DFT results

Q: What does LAK on r2SCAN geometries give for a Zn atom (bonded to 4 O; 3.00 Å from the defect) at interstitial H (charge -1; as a hydroxyl; nearest metals Ga at 2.4 Å, Zn at 2.5 Å, In at 2.5 Å, Zn at 3.0 Å and In at 3.0 Å) in InGaZnO4 in a low-density amorphous state at 4.75 g/cm³ (remark: such values missed their lab check; a learned potential made the glass; it may ionize in a larger cell; metals trap two of the electrons, and in HSE06 such forms are almost never as stable as charge +1)?
A: The QCC C_Q for Zn-67 is 24.0 MHz.